{"formula": "Ba2CdTeO6", "sg": "Fm-3m", "xc": "derived from a calculation of effective masses (r2SCAN on HSE06's structure, without spin-orbit coupling)", "heavier-to-lighter carrier mean effective mass ratio (r2SCAN)": 9.46}
{"formula": "thallium fluoride", "sg": "No. 57", "xc": "derived from a calculation of effective masses (r2SCAN on HSE06's structure, without spin-orbit coupling)", "heavier-to-lighter carrier mean effective mass ratio (r2SCAN)": 6.54}